[HSE06] KPbBi [Imm2]: theoretical band gap with spin-orbit coupling = 0.00 eV
[r²SCAN] YSc2B6 [No. 191]: mean Bader basin volume (Y) = 12.6 Å³, mean Bader basin volume (Sc) = 9.8 Å³, mean Bader basin volume (B) = 10.8 Å³
[r2SCAN+rVV10] Tl3GaCr2Te6 [No. 12]: site moments (Ga) = 0.04 μB, site moments (Cr) = 3.20 μB
[r²SCAN] Ca4Au10In3 [No. 64]: plasma frequency = 3.12 eV, rms Fermi velocity = 5.21 ×10⁵ m/s, resistivity times mean free path = 28.6 ×10⁻¹⁶ Ω m², lowest plasma frequency = 3.00 eV, highest plasma frequency = 3.28 eV, resistivity times mean free path along best axis = 26.1 ×10⁻¹⁶ Ω m²
[r²SCAN] CaIn3Ga [C2/m]: width of hyperbolic range = 0.00 eV, mean interband ε2 from 800 to 2500 nm = 65
[r2SCAN+U] Mn5OF11 [No. 1]: electrons per atom (filled shells, Mn 3d) = 4.9, band centre from the valence band top (filled shells, Mn 3d) = -3.63 eV, electrons per atom (filled shells, O 2p) = 5.0, band centre from the valence band top (filled shells, O 2p) = -3.76 eV, electrons per atom (filled shells, F 2p) = 5.7, band centre from the valence band top (filled shells, F 2p) = -4.89 eV
[r²SCAN] trivanadium tetrasulfide [No. 12]: electrons per atom (filled shells, V 3d) = 3.7, band centre from the Fermi level (filled shells, V 3d) = -2.30 eV, electrons per atom (filled shells, S 3p) = 4.7, band centre from the Fermi level (filled shells, S 3p) = -4.16 eV
[r²SCAN] CaIn(BO3)2 [R-3]: states at the Fermi level per eV per atom of its element (Ca 3d) = 0.040, states at the Fermi level per eV per atom of its element (In 5s) = 0.006, states at the Fermi level per eV per atom of its element (In 5p) = 0.019, states at the Fermi level per eV per atom of its element (B 2p) = 0.011, states at the Fermi level per eV per atom of its element (O 2p) = 0.42
[r²SCAN] Mg2ZnGa [P4/mmm]: interband ε2 (0.5 eV) = 63, interband ε2 (0.75 eV) = 36, interband ε2 (1 eV) = 24, interband ε2 (1.25 eV) = 30, interband ε2 (1.5 eV) = 22, interband ε2 (2 eV) = 12
[r²SCAN] RuSn [No. 221]: mean Bader basin volume (Ru) = 17.5 Å³, mean Bader basin volume (Sn) = 15.5 Å³
[r2SCAN+rVV10] C7H11N3O2S [No. 2]: energy of formation = -0.1 eV/atom
[r²SCAN] CsSrNbO4 [No. 11]: quadrupole coupling size (Sr) = 18.1 MHz, highest NQR line (Sr) = 2.81 MHz, field gradient Vzz (Nb) = -10.2 ×10²¹ V/m², field gradient's asymmetry (Nb) = 0.10, quadrupole coupling size (Nb) = 78.9 MHz, highest NQR line (Nb) = 13.1 MHz
[r²SCAN] MnNi3Pt12 [No. 123]: sizes of spin moments (with spin-orbit coupling, Mn) = 4.09 μB, sizes of spin moments (with spin-orbit coupling, Ni) = 1.02 μB
[r²SCAN] Sc2Rh5AlB2 [P4/mbm]: wavelength (dip in reflectance) = 410 nm, reflectance (dip in reflectance) = 41 %
[r²SCAN] Y4MgRuZn2 [R-3m]: quadrupole coupling size (Ru) = 58.3 MHz, highest NQR line (Ru) = 17.5 MHz, field gradient Vzz (Zn) = 0.70 ×10²¹ V/m², field gradient's asymmetry (Zn) = 0.00, quadrupole coupling size (Zn) = 2.07 MHz, highest NQR line (Zn) = 0.622 MHz
[r2SCAN+rVV10] C10H12MnN2O6 [C2/c]: nearest neighbours (N–H) = 1.02 Å, nearest neighbours (H–C) = 1.09 Å, nearest neighbours (C–O) = 1.25 Å, nearest neighbours (Mn–O) = 2.15 Å